HSE gives vanadium incorporated on the hafnium sublattice in m-hafnium oxide (charge 0, spin 1/2, about C1 symmetry, nucleus: O with 1 V at 1.84 Å and 2 Hf at 2.14 to 2.18 Å, 1.84 Å from the atom with the most spin) a spin-up minus spin-down p occupation in the atom's PAW sphere of -0.022 electrons.